{"formula": "MgCl2 (top)/SnS2 (bottom) bilayer with antiparallel alignment and AbC BaC stacking", "case": "stacking sequence read from the bottom up, capital letters denote anions, lattice-matched by strain", "xc": "rev-vdW-DF2 with spin-orbit coupling", "remark": "not checked against measurements", "theoretical electronic band gap [eV]": 1.46}
{"formula": "AlGaS2Se monolayer of the α-In2Se3 structure type, stacked S-Al-Se-Ga-S upward from the bottom", "case": "polar start, lower cation fourfold and upper cation sixfold coordinated, relaxed", "xc": "HSE06 on r2SCAN+rVV10 geometries", "remark": "not checked against measurements; another form is lower than the polar one", "theoretical electronic band gap [eV]": 1.78}
{"formula": "polar orthorhombic (Pca21) HfO2 with Ba on 6.25% of the cation sites and compensating vacancies on 3.12% of the O sites", "case": "clamped to the polar phase's (001) plane at 0% biaxial strain, in its own lowest orientation, one quasi-random Hf30Ba2O62 cell", "xc": "r2SCAN+rVV10", "remark": "not checked against measurements", "theoretical electronic band gap (counting any defect levels) [eV]": 4.37}
{"formula": "wurtzite AlN co-doped with Mg (8.33% of cation sites) and Hf (8.33% of cation sites)", "case": "Al40Mg4Hf4N48 SQS (one configuration), (0001) film strained biaxially by -2%, homogeneous +P to -P or reverse switching through the layered hexagonal structure", "xc": "HSE06 on r2SCAN+rVV10 geometries", "theoretical electronic band gap (at the transition state) [eV]": 3.12}
{"formula": "o-ZrO2 (Pca2₁, polar) with 1.56% of O sites vacant and uncompensated", "case": "biaxially strained (-2%) (111) film, Zr32O63 cell, single-domain reversal with the polar and non-polar spacer layers swapping roles", "xc": "HSE06 on r2SCAN+rVV10 geometries", "theoretical electronic band gap (at the transition state) [eV]": 2.03}
{"formula": "rock salt GaN with Ca on 18.8% of the cation sites and compensating vacancies on 6.25% of the N sites", "case": "stress-free, one quasi-random Ga39Ca9N45 cell", "xc": "HSE06 on r2SCAN+rVV10 geometries", "remark": "this method missed its lab check", "theoretical electronic band gap (counting any defect levels) [eV]": 1.91}
{"formula": "perovskite-type SrZrO3 in which magnesium replaces 1 of the strontium atoms in 8 formula units", "case": "relaxed cell with no stress, space-group Pm", "xc": "LDA", "remark": "not checked against measurements", "theoretical electronic band gap [eV]": 3.82}
{"formula": "Er-doped polar orthorhombic Hf0.5Zr0.5O2 (Pca2₁) with Er on 6.25% of cation sites and charge-compensating vacancies on 1.56% of O sites", "case": "film orientation (001), biaxial strain +2%, one Hf15Zr15Er2O63 SQS, switching path: uniform, via tetragonal", "xc": "HSE06 on r2SCAN+rVV10 geometries", "remark": "the tetragonal structure is no minimum here, so the path may pass by others; 4f levels left out", "theoretical electronic band gap (at the transition state) [eV]": 5.34}